crystal, system, functional, remark, result
neutral S atom interacting with a neutral Hg atom in vacuum, "lowest electronic state found, head-on collision, by centre-of-mass energy", scalar-relativistic Hartree-Fock, not checked against measurements, distance of closest approach at 1 eV 2.114 Å; distance of closest approach at 3 eV 1.899 Å; distance of closest approach at 10 eV 1.622 Å; distance of closest approach at 30 eV 1.366 Å; distance of closest approach at 100 eV 1.081 Å; distance of closest approach at 300 eV 0.845 Å
unsupported 8-cation-layer (101) slab cleaved from ferroelectric o-ZrO2 (Pca21), "polar axis c, at -3% biaxial strain, bare, faces named by its polarization as cut", one-shot HSE06 on r2SCAN+rVV10 orbitals and geometries, "not checked against measurements; the film left that phase as it relaxed, and what it became depends on the search", "(E_slab − N·E_bulk)/(2A), with E_bulk at the same strain as the slab 1.568 J/m2; total energy minus that of the strain-free bulk P21/c structure 561.2 meV per cation"
aqueous hydrolysis of the silicon–nitrogen bond by H2O in silicon nitride modeled as the Si(NH2)(OH)2-NH2 cluster, "3 further explicit waters, in pure water, associative path", DLPNO-CCSD(T)/CBS//B3LYP-D4 plus ωB97M-V/SMD solvation, this method missed its lab check; ωB97M-V's Si-N barriers are far below those from measured etch rates, "effective activation Gibbs energy at 25 °C (maximum rise above the lowest preceding minimum, reactants included) 65.1 kJ/mol; base-10 logarithm of the per-bond Eyring rate (s⁻¹) in neat water at 25 °C 1.4"
"Gd- and F-doped o-HfO2 (Pca2₁), Gd on 3.12% of cation sites and F on 1.56% of anion sites", "stress-free, one quasi-random Hf31GdO63F cell, uniform polarization reversal through the tetragonal structure", DFT-LDA, not checked against measurements, "ferroelectric switching energy barrier 74.5 meV per formula unit; energy of the switched state relative to the initial state, with the dopant sites unchanged 2.8 meV per formula unit; P_sp (half the switching charge along c) 54.8 μC/cm²"